Computed values

With PET-OMat-S (machine-learned potential), we obtain for a (0 0 1)-oriented surface of cubic PdCo (Fd-3m) (5.6 Å thick) a surface energy of 1.72 J/m².

With DFT (PBEsol), we obtain for monoclinic AlGaInN3 (Cm) (remark: doubtful) a static ε_r of 10.8.

Calculations on monoclinic Nb2Zr4C3N3 (Pm) with PET-OMat-S (machine-learned potential) yield a bulk modulus B_0 of 245 GPa.

Calculations on a (0 0 1)-oriented surface of cubic tellurium (Pm-3m) (12.8 Å thick) with DFT-LDA yield a DOS within ~0.2 eV of E_F of 0.574 states/eV per atom.

Calculations on a neutral Se vacancy (V(Se)) (next to 3 Cd and 1 Zn) in trigonal ordered Cd0.25Zn0.75S0.5Se0.5 (P3m1) (32-atom supercell, referenced to the pure elements) with PBE+D3(BJ) (remark: doubtful: it includes the strain energy of another functional's geometry) yield a defect formation enthalpy ΔH_f of 1.40 eV.

With HSE06@PBE, we obtain for c-boron monoarsenide a calculated E_g of 1.86 eV. Experiment gives it a band gap of 1.8 eV (approximate value).

Calculations on a (1 0 0)-oriented surface of orthorhombic strontium monosilicide (Cmcm) (4.7 Å thick) with rev-vdW-DF2 yield a DOS within ~0.2 eV of E_F of 1.217 states/eV per atom.

Calculations on an As dopant on a S site (As(S)) (site 3 of 4) in monoclinic ordered SbSBr0.25I0.75 (Pm) (sublattice concentration 1/8) with r2SCAN+rVV10 (remark: doubtful) yield a net spin magnetisation per cell of 1 Bohr magnetons.

With revPBE, we obtain for cubic PbSnTa6 (Pm-3) (remark: doubtful: it includes the strain energy of another functional's geometry) a mixing enthalpy with respect to Pm-3n Ta3Sn and Pm-3n Ta3Pb of 0.366 meV atom⁻¹.

Calculations on a neutral Au vacancy (V(Au)) in orthorhombic Au2La (Imma) (24 atoms per supercell) with DFT (PBE) yield an average outward displacement of the defect's nearest neighbors of -0.213 Å and a largest displacement magnitude among host-lattice atoms of 0.228 Å.

Calculations on a nanosheet of orthorhombic ordered W0.5Mo0.5O3 (Pmn21) (2-layer stack) with DFT (PBE) yield a calculated E_g of 1.12 eV.

With PBEsol+D3, we obtain for a neutral Li vacancy (V(Li)) in orthorhombic dilithium metasilicate (Cmc21) (48-atom supercell, referenced to the pure elements) (remark: doubtful: it includes the strain energy of another functional's geometry) a defect formation enthalpy ΔH_f of 5.67 eV.